First-principles data

1. MgYPd intermetallic (P63/mmc, No. 194): PBEsol calculated band gap 0.00 eV
2. TiAgAl3 intermetallic (P3m1, No. 156), at 20 GPa: OFR2 volume 15.3 Å³/atom